Computed values

Ga3AlP2As2 [Pmm2]
functional: PET-OMAD-S (machine-learned potential)
V/N: 21 A^3/atom

Cd1 Mg1 S5 Zn3 [R3m]
functional: PBEsol
V/N: 21 A^3/atom